We ran r²SCAN+D3(BJ) on O4 Sn3 Zn1 [Amm2] and found that its min. optical phonon freq. at Γ (imag. as negative) is 76.65 cm⁻¹. When Ge1 Li1 Ru1 Ta1 [F-43m] is calculated with PET-MAD-S 1.6+D3(BJ) (machine-learned potential), the min. optical phonon freq. at Γ (imag. as negative) is 174.4 cm⁻¹, the orientation-averaged phonon thermal conductivity at 300 K is 15.98 W/m·K and the average κL at 300 K (isotopically pure) is 17.25 W/m·K. When Ag1 In2 Sr1 [R3m] is calculated with PET-OMAD-S (machine-learned potential), the min. optical phonon freq. at Γ (imag. as negative) is 63.77 cm⁻¹. We ran DFT (PBEsol) on In1 S3 Sb1 [P21/m] and found that its min. optical phonon freq. at Γ (imag. as negative) is 54.77 cm⁻¹, its average high-frequency dielectric constant is 11.81 and its long-wavelength index of refraction (isotropic average) is 3.436. We ran PET-OMAD-S (machine-learned potential) on As1 In5 N4 [I-4m2] and found that its min. optical phonon freq. at Γ (imag. as negative) is 44.86 cm⁻¹. We ran MACE-MPA-0 (machine-learned potential) on Al1 Ca2 Pd3 [R-3m] and found that its min. optical phonon freq. at Γ (imag. as negative) is 72.45 cm⁻¹. When Al1 In3 P3 Sb1 [Cm] is calculated with HSE06 hybrid DFT, the min. optical phonon freq. at Γ (imag. as negative) is 43.26 cm⁻¹. We ran HSE12s on Au1 Pd1 Sn1 Zr1 [F-43m] and found that its min. optical phonon freq. at Γ (imag. as negative) is 84.82 cm⁻¹. We ran HSE06 hybrid DFT on Ca1 Ga3 La2 [P4/mmm] and found that its min. optical phonon freq. at Γ (imag. as negative) is 58.15 cm⁻¹. When Bi1 In1 [P4/mmm] is calculated with DFT (PBEsol), the min. optical phonon freq. at Γ (imag. as negative) is 12.80 cm⁻¹. When Ga1 Zn3 [I4/mmm] is calculated with HSE06 hybrid DFT, the min. optical phonon freq. at Γ (imag. as negative) is 93.16 cm⁻¹. When Co1 N1 Pd1 Pt2 [P4/mmm] (at the lattice parameters of CoPdNi2N) is calculated with MACE-MPA-0 (machine-learned potential), the min. optical phonon freq. at Γ (imag. as negative) is -119.0 cm⁻¹. We ran PET-OMat-S (machine-learned potential) on delta1-MoN (applied [11-20]–[0001] shear of +3.6%) and found that its min. optical phonon freq. at Γ (imag. as negative) is 328.9 cm⁻¹. When Ca1 Cl1 P1 Sr1 [P3m1] is calculated with r2SCAN meta-GGA, the min. optical phonon freq. at Γ (imag. as negative) is 104.0 cm⁻¹, the orientation-averaged phonon thermal conductivity at 300 K is 5.169 W/m·K, the lattice thermal conductivity κ⊥ (normal to c) at 300 K is 6.208 W/m·K, the lattice thermal conductivity in the c direction at 300 K is 3.090 W/m·K and the average κL at 300 K (isotopically pure) is 5.222 W/m·K. When Ag1 Cd2 Ga1 Te4 [I-42m] (+1% biaxial strain parallel to (001), zero out-of-plane strain) is calculated with HSE06 hybrid DFT, the min. optical phonon freq. at Γ (imag. as negative) is 36.67 cm⁻¹. We ran rVV10 on In2GeSb2Te7 [P-3m1] and found that its min. optical phonon freq. at Γ (imag. as negative) is -50.66 cm⁻¹.